Q: What does DFT-r2SCAN give for Au$_{3}$PdSn$_{6}$ in P3m1, no. 156 (-2.4% equibiaxial strain in (0001))?
A: The strain energy is 10.04 meV/atom and the average in-plane stress (σ$_{xx}$ + σ$_{yy}$)/2 (tensile > 0) is -2.750 GPa.

Task: estimate the MACE-MPA-0 (machine-learned potential) result for GaV₂C MAX phase (biaxially strained by +2.4% in the (10-10) plane).
Answer: strain energy 12.43 meV/atom and average in-plane stress (σ$_{xx}$ + σ$_{yy}$)/2 (tensile > 0) 6.643 GPa

Task: estimate the PET-OMAD-S (machine-learned potential) result for AlPd$_{2}$Y in P6$_{3}$/mmc, no. 194 (+2% equibiaxial strain in (0001)).
Answer: strain energy 8.657 meV/atom and average in-plane stress (σ$_{xx}$ + σ$_{yy}$)/2 (tensile > 0) 3.778 GPa

Task: estimate the PET-OMat-S (machine-learned potential) result for CO$_{6}$Si$_{2}$ in C2, no. 5 (+1% equibiaxial strain in (001)).
Answer: strain energy 1.128 meV/atom and average in-plane stress (σ$_{xx}$ + σ$_{yy}$)/2 (tensile > 0) 1.623 GPa

Task: estimate the OFR2 result for Hf$_{3}$PdSb$_{2}$Zr$_{3}$ in P$\bar{6}$2m, no. 189 (+1.5% equibiaxial strain in (0001)) (remark: doubtful).
Answer: strain energy 6.657 meV/atom

Q: What does GFN1-xTB (tight binding) give for As$_{2}$In$_{7}$P$_{5}$ in I$\bar{4}$m2, no. 119 (+4.5% equibiaxial strain in (100))?
A: The strain energy is 34.05 meV/atom and the average in-plane stress (σ$_{xx}$ + σ$_{yy}$)/2 (tensile > 0) is 4.418 GPa.

Q: What does DFT-r2SCAN give for AsGa$_{2}$In$_{4}$P$_{5}$ in P3m1, no. 156 (ε_[1$\bar{1}$00] = +3%, uniaxial)?
A: The strain energy is 6.544 meV/atom and the tension-positive uniaxial stress is 2.927 GPa.

Task: estimate the N12 result for ordered Cu$_{2}$CdGeSe$_{0.5}$S$_{0.5}$Te$_{3}$ in Cm, no. 8 (+3% biaxial strain in (001), no Poisson relaxation).
Answer: strain energy 15.20 meV/atom and average in-plane stress (σ$_{xx}$ + σ$_{yy}$)/2 (tensile > 0) 3.097 GPa

Q: What does DFT-PBEsol give for Pb3CdSe4 in P4/mmm (+2% biaxial strain in the (100) plane, other dimensions held)?
A: The strain energy is 7.748 meV/atom and the average in-plane stress (σ$_{xx}$ + σ$_{yy}$)/2 (tensile > 0) is 2.298 GPa.

Q: What does DFT-PBEsol give for FePSe in P2$_{1}$/c, no. 14 (ε_[001] = +1.5%, uniaxial)?
A: The strain energy is 3.252 meV/atom and the tension-positive uniaxial stress is 5.021 GPa.

Task: estimate the r2SCAN+D3(BJ) result for ordered In$_{0.25}$Al$_{0.625}$Ga$_{0.125}$Te$_{0.5}$S$_{0.5}$ in Cm, no. 8 (+1.2% equibiaxial strain in (100)).
Answer: strain energy 2.356 meV/atom and average in-plane stress (σ$_{xx}$ + σ$_{yy}$)/2 (tensile > 0) 1.145 GPa

Task: estimate the MACE-MPA-0 (machine-learned potential) result for SmAg2Ge2 in I4/mmm (+2% biaxial strain in the (001) plane).
Answer: strain energy 5.867 meV/atom and average in-plane stress (σ$_{xx}$ + σ$_{yy}$)/2 (tensile > 0) 2.233 GPa